Compound & Symmetry & Case & Functional & Remark & Result \\
\hline
Al$_2$MgO$_4$ spinel & No. 227 & point defect N$_{i}$ & G0W0 from r2SCAN + r2SCAN relaxation energies & a lower state may be missing; the host's gap may be too narrow; not converged with the cell's size; not checked against measurements & transition level above valence band (0/-1) 4.51 eV \\
gaseous RuO2H⁺ & - & triplet, rearranged, cation of: hydridodioxoruthenium & ωB97X-D3(BJ) & - & highest Hirshfeld spin population on one O atom 0.41; Hirshfeld spin population on the H atom 0.01 \\
sinoite (N$_2$OSi$_2$) & - & point defect Mn$_{i}$ & DD-RSH-CAM & a lower state may be missing; less sure for a partly filled d or f shell; the host's gap may be too wide; this method missed its lab check & transition level above valence band (+2/+1) 5.43 eV; transition level below conduction band (+2/+1) 2.68 eV; transition level above valence band (+1/0) 5.80 eV; transition level below conduction band (+1/0) 2.30 eV; transition level above valence band (0/-1) 6.17 eV; transition level below conduction band (0/-1) 1.93 eV \\
Ru_3/ML-MoSe$_2$ (ML = monolayer) & - & minimum-energy configuration found, non-reacted with the surface & GGA-PBEsol & the same calculation in r2SCAN+rVV10 missed its lab check & binding energy per atom against isolated adatoms (positive if bound) 1.00 eV; energy per atom relative to the bulk metal 3.42 eV; binding energy per atom against free atoms (positive if bound) 4.34 eV \\
B2 AlNi & No. 221 & (001) single crystal, transport along [100], fully diffuse surface scattering (p = 0) & r2SCAN + a Boltzmann size-effect model & not checked against measurements; its bulk resistivity comes from a calculation that missed its lab check & square-wire resistivity at 295 K (5 nm wide) 20.1 μΩ cm; square-wire resistivity at 295 K (10 nm wide) 13.6 μΩ cm; square-wire resistivity at 295 K (20 nm wide) 9.79 μΩ cm \\
Rh(111) with 25% of its top-layer atoms replaced by Mg & - & - & GGA-PBEsol & the added element's arrangement is assumed & work function 4.73 eV \\
SiHF* dissociation to SiH* + F* on Si-terminated IrSi(011) (cell axes ordered b < a < c) & - & - & harmonic transition-state theory on optB88-vdW//rev-vdW-DF2 & the same calculation in rev-vdW-DF2 missed its lab check on barriers & log10 of the forward rate constant in s⁻¹ (200 °C) 8.6; log10 of the forward rate constant in s⁻¹ (300 °C) 9.3; log10 of the forward rate constant in s⁻¹ (400 °C) 9.7; log10 of the backward rate constant in s⁻¹ (300 °C, per site at unit coverages) 9.6 \\
[Ga(H$_2$O)$_6$]3+ + C$_2$H$_4$NO$_2$- = [Ga(C$_2$H$_4$NO$_2$)(H$_2$O)$_4$]2+ + 2 H$_2$O (aqueous) & - & ligand, in any protonation state: glycinate & PBE0-D3(BJ)/SMD//B3LYP-D4 with 12 explicit outer waters & the same calculation in ωB97M-V/SMD missed its lab check; the method's mean absolute error on like measurements is 2.2 log units & log10 of the binding constant at 25 °C 10.3 \\
an isolated pair of neutral N and Pb atoms & - & lowest electronic state found, relative to the separate atoms & scalar-relativistic LDA & not checked against measurements; lacks spin-orbit coupling, which matters here & interaction energy (0.8 Å apart) 179.7 eV; interaction energy (0.9 Å apart) 110.4 eV; interaction energy (1 Å apart) 67.97 eV; interaction energy (1.1 Å apart) 41.07 eV; interaction energy (1.2 Å apart) 23.77 eV; interaction energy (1.3 Å apart) 12.66 eV \\
amorphous InGaZnO4 & - & O atom (bonded to 1 In, 1 Ga and 1 Zn; to 2 In, 1 Ga and 1 Zn without the defect; 3.44 Å from the defect) at interstitial H (charge -1; as a hydroxyl; nearest metals Zn at 2.6 Å, Ga at 2.7 Å, In at 2.7 Å, Zn at 2.8 Å and Ga at 2.8 Å) & LAK on r2SCAN geometries & such values missed their lab check; a learned potential made the glass; metals trap two of the electrons, and in HSE06 such forms are almost never as stable as charge +1 & quadrupole coupling C_Q of ¹⁷O 4.08 MHz \\
gas-phase dissociative ionization e⁻ + Hf(NMe2)3(OH) → Hf(NMe2)2(OH)⁺ + NMe2 + 2 e⁻ & - & - & ωB97M-V//ωB97X-D3(BJ) & not checked against measurements & thermochemical threshold energy at 0 K 9.67 eV \\
c-Si & - & C$_{Si}$–Zn$_{Si}$ complex, q = 0, C3v & RPBE at r2SCAN's lattice & another spin is lower in r2SCAN & mean distance from C to 3 Si neighbours (for the defect's C, 64-site cell, one k-point) 1.953 Å \\